amorphous InGaZnO$_4$ (a-InGaZnO$_4$), Ga atom (bonded to 5 O; 3.89 Å from the defect) at an O vacancy holding one H (charge +1; as H on metal; the missing O was bonded to 2 In and 1 Zn; nearest metals In at 2.1 Å, In at 2.1 Å, Zn at 2.3 Å, Ga at 2.9 Å and Zn at 3.1 Å)
functional: r2SCAN meta-GGA
remark: not checked against measurements; a learned potential made the glass; the structure isn't a minimum in HSE06; without the cell's charged background, about 0.2 eV higher per unit of positive charge; with the core hole its sign may differ
initial-state Ga 1s binding-energy shift (relative to its element's mean in the defect-free film): -0.18 eV
initial-state Ga 1s binding-energy shift (relative to the same atom without the defect): 0.07 eV